Compound & Space group & Functional & Remark & Result \\
\hline
orthorhombic Cu$_{2}$GeTe$_{3}$(010)/orthorhombic Cu$_{2}$SnTe$_{3}$(010), coincidence cell 2 & - & r2SCAN+rVV10 & - & work of separation W$_{sep}$ 0.875 J/m2; shortest distance across the interface 2.57 Å; contact potential difference 0.181 eV \\
Zn$_{3}$SeS$_{2}$ & Cc & G0W0 with spin-orbit coupling & - & computed bandgap energy 3.26 eV \\
cubic Ag(111)/monoclinic ScNbO$_{4}$(010) stack & - & r2SCAN+rVV10 with HSE06 band edges & this method failed a lab check: a barrier's change between two metals on one substrate & φ$_{Bn}$ 1.07 eV; φ$_{Bp}$ 4.07 eV \\
Fm-3m Pd(100) on P212121 BaGeO3(001), fit 2 & - & r2SCAN+rVV10 & - & shortest distance across the interface 2.13 Å; interfacial dipole shift 1.82 eV \\
InAs$_{0.1875}$P$_{0.8125}$–In$_{0.875}$Ga$_{0.125}$As$_{0.875}$P$_{0.125}$ heterointerface (substrate: InP(001)) & - & HSE06 + spin-orbit coupling & - & conduction band offset of the second layer with respect to the first layer -0.317 eV; valence band offset of the first layer with respect to the second layer -0.364 eV; computed band gap of the first layer 1.17 eV; computed band gap of the second layer 0.485 eV \\
Ca(111) on C-ended MoC(0001) (tungsten carbide structure) & - & r2SCAN+rVV10 & - & work of separation W$_{sep}$ 3.91 J/m2; adhesion work (no more than twice the surface energy of the metal) 1.12 J/m2; equilibrium wetting angle θ$_{eq}$ 0 deg; interface spacing 1.62 Å \\
LiPd4Cd8 & I4/mmm & DFT (r2SCAN) & - & formation energy -0.34 eV per atom \\
P63/mmc Zr3Al3C5(0001) on I4/mmm K2HgO2(101) & - & r2SCAN+rVV10 with HSE06 band edges & this method failed a lab check: a barrier's change between two metals on one substrate & φ$_{Bn}$ 0.188 eV; φ$_{Bp}$ 3.10 eV \\
SrHfO$_{3}$–Ba$_{0.5}$Pb$_{0.5}$Hf$_{0.75}$Ti$_{0.25}$O$_{3}$ heterointerface (substrate: YInO$_{3}$(001)) & - & a dielectric-dependent hybrid + spin-orbit coupling & this method failed a lab check: barrier for electrons & conduction band offset of the second layer with respect to the first layer -1.58 eV \\
cubic LaS(100)/rhombohedral Bi(01-12) & - & r2SCAN+rVV10 & - & work of separation W$_{sep}$ 1.06 J/m2; shortest distance across the interface 3.30 Å; contact potential difference -2.02 eV \\
Sn(100)–wolframite-type MgWO$_{4}$(010) interface & - & r2SCAN+rVV10 & this method failed a lab check: a work of adhesion's change between two substrates & work of separation W$_{sep}$ 0.380 J/m2; adhesion work (no more than twice the surface energy of the metal) 0.378 J/m2; equilibrium wetting angle θ$_{eq}$ 111 deg \\
orthorhombic GeS(100) covered by tetragonal Bi$_{2}$O$_{2}$Se(112) & - & r2SCAN+rVV10 with HSE06 band edges & - & valence band offset of the film with respect to the substrate -0.305 eV; conduction band offset of the film with respect to the substrate -1.05 eV \\
Pmmn RuB2(001) on R3c LiNbO3(11-20) & - & r2SCAN+rVV10 & this method failed a lab check: work of separation & work of separation W$_{sep}$ 1.75 J/m2 \\
AlNb/a-SiO$_{2}$ & - & r2SCAN with HSE06 band edges & a learned potential made the glass; doubtful & φ$_{Bp}$ 5.24 eV \\
Tc$_{3}$Zr/a-Al$_{2}$O$_{3}$ & - & r2SCAN with HSE06 band edges & a learned potential made the glass; doubtful & φ$_{Bp}$ 4.34 eV \\
C2/m As2Te3(001) on P-1 In4Sn3O12(001) & - & r2SCAN+rVV10 with HSE06 band edges & - & valence band offset of the film with respect to the substrate 2.97 eV; conduction band offset of the film with respect to the substrate 0.853 eV \\
fergusonite lutetium orthoniobate & C2/c & an optimally tuned hybrid with spin-orbit coupling & - & computed bandgap energy 5.79 eV \\
1L-CH/1L-MgAl$_{2}$S$_{4}$ & - & HSE06 with r2SCAN's spin-orbit shift & - & computed band gap of the bottom layer 3.02 eV; computed band gap of the top layer 4.32 eV \\
CaI2 on SiH & - & r2SCAN+rVV10 with HSE06 band edges & this method failed a lab check: barrier for holes & valence band offset of the bottom layer with respect to the top layer 1.52 eV \\
PtSSe on phosphorene & - & r2SCAN+rVV10 & - & binding energy between the layers 17.8 meV Å⁻²; interlayer separation 3.43 Å; dipole-induced potential step at the interface 0.0172 eV \\
I4/mmm Ba2ZrO4(110) on P4/mmm K2PdCl4(100) & - & r2SCAN+rVV10 with HSE06 band edges & - & valence band offset of the film with respect to the substrate 1.23 eV; conduction band offset of the film with respect to the substrate 2.79 eV \\
cubic Li(100)/cubic Ir(100) & - & r2SCAN+rVV10 & - & work of separation W$_{sep}$ 3.96 J/m2; shortest distance across the interface 2.64 Å; contact potential difference -2.62 eV \\
Pm-3m NiAl(110) on Pa-3 PdSb2(110) & - & r2SCAN+rVV10 & - & work of separation W$_{sep}$ 1.87 J/m2; shortest distance across the interface 2.42 Å; contact potential difference 0.169 eV \\
F-43m AlAs(110) on P63/mmc WSe2(0001), fit 2 & - & r2SCAN+rVV10 with HSE06 band edges & - & valence band offset of the film with respect to the substrate -0.679 eV; conduction band offset of the film with respect to the substrate -0.115 eV \\
hexagonal Pd$_{2}$Si(10-10)/orthorhombic InPO$_{4}$(010) & - & r2SCAN+rVV10 & - & shortest distance across the interface 1.66 Å; interfacial dipole shift -1.95 eV \\
Ga$_{3}$FeMn$_{4}$ & P-31m & DFT (r2SCAN) & - & formation energy -0.18 eV per atom \\
1L-PtSe$_{2}$/1L-Bi$_{2}$Se$_{3}$ & - & r2SCAN+rVV10 with HSE06 band edges & this method failed a lab check: barrier for holes & valence band offset of the bottom layer with respect to the top layer -0.433 eV \\
orthorhombic PtSi(101)/orthorhombic YScO$_{3}$(100) stack & - & r2SCAN+rVV10 with HSE06 band edges & this method failed a lab check: a barrier's change between two metals on one substrate & φ$_{Bn}$ 2.83 eV; φ$_{Bp}$ 3.47 eV \\
orthorhombic NiB(010)/cubic Ca$_{3}$SnO(110) stack & - & r2SCAN+rVV10 with HSE06 band edges & this method failed a lab check: a barrier's change between two metals on one substrate & φ$_{Bn}$ 0.715 eV; φ$_{Bp}$ -0.475 eV \\
TiN(001)–MoN-terminated δ-MoN-type MoN(11−20) interface & - & r2SCAN+rVV10 & - & interface spacing 2.00 Å \\
VN(100)–single-layer TiS$_{3}$ interface & - & r2SCAN+rVV10 with HSE06 band edges & the sheet didn't stay whole; this method failed a lab check: a barrier's change between two contacts, against spectra & φ$_{Bn}$ 0.0890 eV; φ$_{Bp}$ 1.03 eV \\
BiCaO$_{2}$I & I4mm & r2SCAN+rVV10 & - & D$_{calc}$ 6.44 g/cm3; formation energy ΔE$_{cp}$ relative to the most competing phases 11 meV per atom; cohesive energy per atom 4.42 eV per atom \\